1. sapphire (aluminum oxide), Si–vacancy defect pair (Si_Al–V_O), charge +1, atom: Al with 5 O at 1.85 to 1.96 Å, 1.9 Å from the defect: r2SCAN ΔSCF (remark: such values missed their lab check, which had only other elements) Al 2p binding energy shift with respect to the pristine bulk 0.19 eV, initial-state contribution to the Al 2p core-level shift relative to the perfect crystal 0.64 eV, final-state relaxation contribution to the Al 2p BE shift from the perfect-lattice value -0.45 eV
2. wurtzite aluminum nitride (P63mc), N monovacancy (V_N), charge -1, atom: Al with 3 N at 1.90 to 1.94 Å, 1.9 Å from the defect: HSE06 ΔSCF on r2SCAN geometries (remark: such values missed their lab check, which had only other elements; the ground state's spin is unsure) Al 2p binding energy shift with respect to the pristine bulk -1.27 eV